First-principles data

tetragonal HfO$_{4}$Si (I4$_{1}$/amd, no. 141), Y$_{\mathrm{Hf}}$ defect, charge 0, spin 1/2, about C1 symmetry, nucleus: O with 1 Si at 1.66 Å and 2 Hf at 2.20 to 2.28 Å, 2.31 Å from the atom with the most spin | HSE06 (remark: the defect's images may have set the spin's place) | isotropic ¹⁷O hyperfine coupling a: -50.1 MHz | axial ¹⁷O hyperfine coupling b (A∥ = a + 2b): -55.0 MHz | quadrupole coupling eQVzz/h of ¹⁷O: 4.16 MHz | field-gradient asymmetry η: 0.89 | net spin on the atom (in its Voronoi cell): 0.330 electrons | net s spin on the atom (in its PAW sphere): 0.008 electrons
α-AlF$_{3}$(01$\bar{1}$2) (CN = 5 site), reaction Al* + 3 F* + H2O(g) → Al vacancy + AlF2(OH)(g) + HF(g) at a top Al atom (originally bonded to 5 F), 1.92 nm² cell | r²SCAN+rVV10 (remark: this method missed its lab check on which materials etch) | overall reaction energy per atom removed: 6.15 eV
OH/H-terminated Ge(100)-(2×1), one OH and one H per dimer with the OH all on one side of the row, with 0.8 OH per nm² replaced by Cl, reaction OH(surface) + HCl(g) → Cl(surface) + H2O(g), 1.28 nm² cell | RPBE//r²SCAN+rVV10 (remark: r2SCAN+rVV10 missed its lab check on metals) | mean reaction energy (from zero up to this coverage): -0.57 eV
hexagonal GaN, As$_{\mathrm{i}}$ defect, charge +3, no free-carrier scattering, 1e20 defects/cm³, 300 K, relaxation-time approximation | HSE06 (partly with r²SCAN force constants) + T-matrix and Boltzmann transport (remark: the same calculation in r2SCAN missed its lab check on dopants that give free carriers; the defect's scattering is probably a little low) | phonon frequency (below which 50% of the heat is carried): 1.5 THz | phonon mean free path (below which 50% of the heat is carried): 1400 nm
a-InGaZnO (In:Ga:Zn = 1:4:1), O atom (bonded to 2 In, 1 Ga and 1 Zn; to 1 In, 1 Ga and 1 Zn without the defect; 2.68 Å from the defect) at an O vacancy holding two H (charge +2; as one H on metal and a hydroxyl; the missing O was bonded to 1 In, 1 Ga and 2 Zn; nearest metals Zn at 1.9 Å, Zn at 2.0 Å, Ga at 2.2 Å, In at 2.4 Å and Ga at 3.5 Å) | HSE06 on r²SCAN geometries (remark: such values missed their lab check; a learned potential made the glass; the structure isn't a minimum in HSE06; the sign means little, as η is near 1) | quadrupole coupling C_Q of ¹⁷O: 4.02 MHz
a-InGaZnO (In:Ga:Zn = 3:2:1), O atom (bonded to 1 In, 2 Ga and 1 Zn; 3.46 Å from the defect) at an O vacancy (charge 0; the missing O was bonded to 1 In and 2 Ga; nearest metals In at 1.7 Å, Ga at 1.8 Å, Ga at 2.6 Å, Ga at 3.1 Å and In at 3.8 Å) | LAK on r²SCAN geometries (remark: such values missed their lab check; a learned potential made the glass) | quadrupole coupling C_Q of ¹⁷O: -2.03 MHz
aqueous cleavage of the Si-O bond of Si(OSiH3)2(O⁻)-OSiH3 (a cluster model of SiO2 in an alkali) by water (helped by H3PO4), 3 further explicit waters, etchant at 1 mol/L, associative path | LC-ωPBE-D3(BJ)/SMD//B3LYP-D4 (remark: this method missed its lab check; in ωB97M-V/SMD it lies below a neighboring minimum, so is no barrier from that side) | Gibbs energy of the first transition state relative to the separated reactants (Si-O forms, 25 °C): -1.2 kJ/mol | Gibbs energy of the third transition state relative to the separated reactants (H transfer, 25 °C): -6.9 kJ/mol
monoclinic O$_{2}$Zr (P2$_{1}$/c, no. 14), v$_{\mathrm{O}}$–Nb$_{\mathrm{Zr}}$ complex, charge 0, spin 1/2, on the O site with 4 Zr at a mean 2.21 Å, about C1 symmetry, nucleus: Zr with 6 O at 2.03 to 2.31 Å, 3.35 Å from the atom with the most spin | DD-PBE0 on HSE06 geometries (remark: hardly checked against measurements for such a metal; the isotropic part lacks core polarization) | axial ⁹¹Zr hyperfine coupling b (A∥ = a + 2b): 1.55 MHz
BF$_{3}$ on clean GaAs(110), coverage 0.74 per nm², intact | rev-vdW-DF2//r²SCAN+rVV10 (remark: the same calculation in r2SCAN+rVV10 missed its lab check) | adsorption energy (negative if bound): -0.39 eV
cubic CdSe (F$\bar{4}$3m, no. 216), in shear on (111) along [11-2], other stresses relaxed | RPBE | true shear stress (at 21% shear strain): 1.60 GPa | true shear stress (at 24.5% shear strain): 1.75 GPa | true shear stress (at 28% shear strain): 1.89 GPa | true shear stress (at 31.5% shear strain): 2.01 GPa | true shear stress (at 35% shear strain): 2.13 GPa | true shear stress (at 38.5% shear strain): 2.25 GPa
bare Ag(111), ordered monolayer of the phosphonic acid C2H7O3P (R-PO(OH)2 → RPO3H* + ½ H2, R = ethyl), 3.47 molecules per nm², 1 per cell | optB88-vdW on rev-vdW-DF2 geometries (remark: not checked against measurements; noisy by about 0.05 eV) | work function of the uncoated surface: 4.82 eV
amorphous Ta$_{2}$O$_{5}$ with 4.7 OH groups/nm², O atom (in C3H8AlO2; bonded to H and Al) of the adsorbed product of the step O-AlMe(OiPr)* + H2O → O-Al(OH)(OiPr)* + CH4 (earlier: AlMe2(OiPr) monomer binds at O-H and loses Me as CH4), coverage 0.79 per nm² | r²SCAN ΔSCF on r²SCAN+rVV10 geometries (remark: its lab check passed, but had no case like this; one small patch, and a learned potential made the glass; the surface is metastable, as it has a lower form; the product may have lower forms) | core-level O 1s binding energy (from the vacuum level of the adsorbate-free surface, calibrated to one measured line): 535.87 eV | core-level O 1s binding-energy shift (relative to the substrate's own line): 0.64 eV | initial-state part of the O 1s shift (relative to the substrate's own line): -1.19 eV | final-state (screening) part of the O 1s shift (relative to the substrate's own line): 1.83 eV
the reaction AlH(CH3)2Cl* + Cu* → AlH(CH3)Cl* + Cu(CH3)* on Al/Cu-terminated θ-CuAl2(101) | harmonic transition-state theory on optB88-vdW//rev-vdW-DF2 (remark: the same calculation in rev-vdW-DF2 missed its lab check on barriers; the saddle is only one stage's, and another may be higher; the barrier may be far too high, as the path may not begin at the reactant's lowest pose; DFT didn't follow the whole path) | log10 of the backward rate constant in s⁻¹ (300 °C, per site at unit coverages): 7.2
β-Si3N4 (P63/m), C on Si's site next to Mg on Si's site, in its lowest form at each charge | DD-r²SCAN (remark: not checked against measurements) | relaxation volume (charge 0): 1.9 Å³ | slope of the formation energy with tensile biaxial strain in the (001) plane (charge 0): -237 meV/% | slope of the formation energy with tensile strain under uniaxial stress along [100] (charge 0, minimum over orientations): -201 meV/% | slope of the formation energy with tensile strain under uniaxial stress along [100] (charge 0, maximum over orientations): 75 meV/%
reaction TiCpCl3(g) + 7/4 Si2H6(g) → TiSi2(s) + CpH(g) + 3/2 SiCl2(g) + 19/4 H2(g) | rev-vdW-DF2 (remark: this method missed its lab check, putting depositions too far uphill) | electronic reaction energy: 2.29 eV | reaction free energy with each gas at 1 bar (200 °C): -0.44 eV | reaction free energy with each gas at 1 bar (300 °C): -0.95 eV | reaction free energy with each gas at 1 bar (400 °C): -1.47 eV
zinc-blende SiGe (F-43m), vacancy of Ge next to a vacancy of Ge, an ordered alloy, net spin 1 μB at charge -1 and 0 μB at charge -2 | HSE06 (remark: the same atoms are lower as another defect; such values missed their lab check) | relaxation energy (charge -1, from the geometry of charge -2): 0.12 eV | Huang Rhys factor (charge -1, from the geometry of charge -2): 9.9 | effective phonon energy (charge -1, along the -1/-2 configuration coordinate): 12 meV | relaxation energy (charge -2, from the geometry of charge -1): 0.25 eV | Huang Rhys factor (charge -2, from the geometry of charge -1): 16 | effective phonon energy (charge -2, along the -1/-2 configuration coordinate): 15 meV